First-principles data

transition-state theory on PBE0-D3(BJ) gives the gas-phase reaction B(NEt2)3 + H2O → B(NEt2)2(OH) + HNEt2 (remark: not checked against measurements; the barrier from the reactants' complex may be much higher) a log10 of the reaction frequency per molecule (s⁻¹) in 100 Pa of co-reactant at 200 °C of -8.5, a log10 of the reaction frequency per molecule (s⁻¹) in 100 Pa of co-reactant at 300 °C of -6.5 and a log10 of the reaction frequency per molecule (s⁻¹) in 100 Pa of co-reactant at 400 °C of -5.1.
transition-state theory on PBE0-D3(BJ) gives the gas-phase reaction Mo(iPrCp)2H2 + NH3 → Mo(iPrCp)2H(NH2) + H2 (remark: not checked against measurements; the barrier from the reactants' complex may be much higher) a log10 of the reaction frequency per molecule (s⁻¹) in 100 Pa of co-reactant at 200 °C of -26.3, a log10 of the reaction frequency per molecule (s⁻¹) in 100 Pa of co-reactant at 300 °C of -21.3 and a log10 of the reaction frequency per molecule (s⁻¹) in 100 Pa of co-reactant at 400 °C of -17.7.
transition-state theory on ωB97M(2)//PBE0-D3(BJ) predicts that the gas-phase reaction Mg(EtCp)2 + H2O → Mg(EtCp)(OH) + EtCpH (remark: not checked against measurements; the saddle lies below the separated products; the barrier from the reactants' complex may be much higher) has a log10 of the reaction frequency per molecule (s⁻¹) in 100 Pa of co-reactant at 200 °C of 0.2, a log10 of the reaction frequency per molecule (s⁻¹) in 100 Pa of co-reactant at 300 °C of 0.6 and a log10 of the reaction frequency per molecule (s⁻¹) in 100 Pa of co-reactant at 400 °C of 0.9.
transition-state theory on ωB97M(2)//PBE0-D3(BJ) predicts that the gas-phase reaction BMe3 + HF → BMe2F + CH4 (remark: not checked against measurements; the barrier from the reactants' complex may be much higher) has a log10 of the reaction frequency per molecule (s⁻¹) in 100 Pa of co-reactant at 200 °C of -6.3, a log10 of the reaction frequency per molecule (s⁻¹) in 100 Pa of co-reactant at 300 °C of -4.7 and a log10 of the reaction frequency per molecule (s⁻¹) in 100 Pa of co-reactant at 400 °C of -3.6.
transition-state theory on ωB97M(2)//PBE0-D3(BJ) predicts that the gas-phase reaction Ti(OEt)4 + H2O → Ti(OH)(OEt)3 + EtOH (remark: not checked against measurements; the saddle lies below the separated products; the barrier from the reactants' complex may be much higher) has a log10 of the reaction frequency per molecule (s⁻¹) in 100 Pa of co-reactant at 200 °C of 0.0, a log10 of the reaction frequency per molecule (s⁻¹) in 100 Pa of co-reactant at 300 °C of 0.3 and a log10 of the reaction frequency per molecule (s⁻¹) in 100 Pa of co-reactant at 400 °C of 0.5.
transition-state theory on r2SCAN-D4//PBE0-D3(BJ) gives the gas-phase reaction SiCl4 + NH3 → SiCl3(NH2) + HCl (remark: not checked against measurements; the barrier from the reactants' complex may be much higher) a log10 of the reaction frequency per molecule (s⁻¹) in 100 Pa of co-reactant at 200 °C of -4.5, a log10 of the reaction frequency per molecule (s⁻¹) in 100 Pa of co-reactant at 300 °C of -3.2 and a log10 of the reaction frequency per molecule (s⁻¹) in 100 Pa of co-reactant at 400 °C of -2.3.
transition-state theory on ωB97M-V//PBE0-D3(BJ) gives the gas-phase reaction Si2Cl6 + H2O → Si(SiCl3)Cl2(OH) + HCl (remark: not checked against measurements; the barrier from the reactants' complex may be much higher) a log10 of the reaction frequency per molecule (s⁻¹) in 100 Pa of co-reactant at 200 °C of -4.4, a log10 of the reaction frequency per molecule (s⁻¹) in 100 Pa of co-reactant at 300 °C of -3.2 and a log10 of the reaction frequency per molecule (s⁻¹) in 100 Pa of co-reactant at 400 °C of -2.3.
transition-state theory on PBE0-D3(BJ) gives the gas-phase reaction B(OEt)3 + HF → BF(OEt)2 + EtOH (remark: not checked against measurements; the barrier from the reactants' complex may be much higher) a log10 of the reaction frequency per molecule (s⁻¹) in 100 Pa of co-reactant at 200 °C of -4.7, a log10 of the reaction frequency per molecule (s⁻¹) in 100 Pa of co-reactant at 300 °C of -3.4 and a log10 of the reaction frequency per molecule (s⁻¹) in 100 Pa of co-reactant at 400 °C of -2.5.